{"formula": "Fe₁₃Ga₉", "sg": "C2/m", "case": "V_Fe (q = 0) (site 5 of 6), 44-atom cell, Fe-rich", "xc": "DFT-r2SCAN", "formation energy [eV]": 0.54}
{"formula": "Li₂AgInCl₆", "sg": "R3", "case": "V_Li (q = 0) (site 1 of 2), 30-atom cell, from the pure elements", "xc": "DFT-r2SCAN", "formation energy [eV]": 4.33}
{"formula": "Pd₂AgSe₄", "sg": "Fd3̄m", "case": "Ag_Se (q = 0), 56-atom cell, from the pure elements", "xc": "DFT-PBEsol", "formation energy [eV]": 1.36}
{"formula": "Na₃AlAs₂", "sg": "Ibam", "case": "V_As (q = 0), 48-atom cell, from the pure elements", "xc": "MACE-MPA-0 (machine-learned potential)", "formation energy [eV]": 2.53}
{"formula": "La₂ScPt₃Si₄", "sg": "P4̄m2", "case": "Ptᵢ (q = 0), 30-atom cell, from the pure elements", "xc": "r²SCAN+SOC", "remark": "doubtful: it includes the strain energy of another functional's geometry", "formation energy [eV]": 0.92}
{"formula": "MgPd₃In₃", "sg": "R3̄m", "case": "Mg_In (q = 0), 28-atom cell, from the pure elements", "xc": "DFT-PBEsol", "formation energy [eV]": -0.37}
{"formula": "InGa₇TeSe₇", "sg": "P1", "case": "V_Se (q = 0) (site 5 of 7), 32-atom cell, from the pure elements", "xc": "vdW-DF-cx", "remark": "doubtful: it includes the strain energy of another functional's geometry", "formation energy [eV]": 2.97}
{"formula": "Y₃RhAl₃Sn₂", "sg": "P31m", "case": "Yᵢ (q = 0), 27-atom cell, from the pure elements", "xc": "DFT-HSE06", "remark": "doubtful: it includes the strain energy of another functional's geometry", "formation energy [eV]": 3.47}
{"formula": "TaSn2", "sg": "I4/mcm", "case": "neutral Sn-on-Ta antisite, 24-atom cell, Sn-rich", "xc": "DFT-r2SCAN", "formation energy [eV]": 0.91}
{"formula": "NbMo₃Al₂C₂", "sg": "P3m1", "case": "V_C (q = 0) (next to 6 Mo), 32-atom cell, from the pure elements", "xc": "revTPSS", "remark": "doubtful: it includes the strain energy of another functional's geometry", "formation energy [eV]": 0.44}
{"formula": "Ti4N", "sg": "Cmmm", "case": "neutral Ti vacancy (14-fold site), 30-atom cell, Ti-rich", "xc": "DFT-r2SCAN", "formation energy [eV]": 3.36}
{"formula": "Y₈As₃Te₄S", "sg": "R3̄m", "case": "V_Te (q = 0) (site 1 of 2), 32-atom cell, from the pure elements", "xc": "DFT-r2SCAN", "formation energy [eV]": 4.04}